r²SCAN+rVV10 predicts that ZnTlOF3 in Pmn21 has a shear modulus of 28 GPa and a Young's modulus of 76 GPa. r2SCAN gives Al3Pt17Fe10 in P2/m a shear modulus of 77 GPa and a Young's modulus of 206 GPa. r²SCAN+rVV10 gives Ir3Pt3TlNa2B7N7Te12 in P3 a shear modulus of 24 GPa and a Young's modulus of 63 GPa. r2SCAN predicts that AlMgY2 in Fm-3m has a shear modulus of 40 GPa and a Young's modulus of 96 GPa. PBEsol predicts that Mg3YCa3LiSeS7 in R3m has a shear modulus of 40 GPa and a Young's modulus of 98 GPa. r2SCAN gives LuZr12C8O8 in R-3m a shear modulus of 100 GPa and a Young's modulus of 242 GPa. r2SCAN gives PdBa2O3 in Immm a shear modulus of 47 GPa and a Young's modulus of 122 GPa. r2SCAN gives NiFe2Si3 in P212121 a shear modulus of 128 GPa and a Young's modulus of 313 GPa. r2SCAN gives Zn19Hf11Zr8TaN40 in Cm a shear modulus of 87 GPa and a Young's modulus of 226 GPa. r²SCAN+rVV10 predicts that InGaAs2 in Pmn21 has a shear modulus of 36 GPa and a Young's modulus of 90 GPa. r2SCAN gives Th2Sc2SnSiC in C2/m a shear modulus of 58 GPa and a Young's modulus of 144 GPa. r²SCAN+rVV10 predicts that TiCuCsSeS2 in Cmcm has a shear modulus of 26 GPa and a Young's modulus of 66 GPa. r2SCAN gives Fe4TiSi3 in Im-3m a shear modulus of 180 GPa and a Young's modulus of 440 GPa. r²SCAN+U+rVV10 gives VTaO5 in P21/c a shear modulus of 74 GPa and a Young's modulus of 187 GPa. Experiment gives Ir (Fm-3m) a Young's modulus of 524 GPa (annealed). Experiment gives Ir (fcc, Fm-3m) a shear modulus of 210 GPa. r2SCAN predicts that hexagonal close-packed Ir has a shear modulus of 155 GPa and a Young's modulus of 410 GPa. r2SCAN predicts that BaCu2O5As in P212121 has a shear modulus of 23 GPa and a Young's modulus of 61 GPa. r2SCAN gives Hf3MgN4 in Pm-3m a shear modulus of 191 GPa and a Young's modulus of 461 GPa. r²SCAN+rVV10 gives Al3SbI6 in Cm a shear modulus of 9 GPa and a Young's modulus of 23 GPa. r2SCAN gives PrB2C2 in P4/mbm a shear modulus of 126 GPa and a Young's modulus of 306 GPa. r²SCAN+U predicts that MgNi4O8 in R-3m has a shear modulus of 74 GPa and a Young's modulus of 183 GPa. r2SCAN predicts that Zr3TeO8 in P21/c has a shear modulus of 36 GPa and a Young's modulus of 94 GPa. r2SCAN predicts that Pd4KSe2Br4 in P-42m has a shear modulus of 6 GPa and a Young's modulus of 17 GPa. LDA gives PtIrOsMo in P2/m a shear modulus of 183 GPa and a Young's modulus of 471 GPa. r2SCAN predicts that Co5Li2O10 in C2/m has a shear modulus of 49 GPa and a Young's modulus of 125 GPa.